PBEsol run on Cd3Be3SSe5 (P3m1, no. 156) finished: hole mass (harmonic mean over directions) = 0.378 m_e
PBEsol run on Li2ThN2 (P-3, no. 147), at 6 gigapascals finished: hole mass (harmonic mean over directions) = 0.877 m_e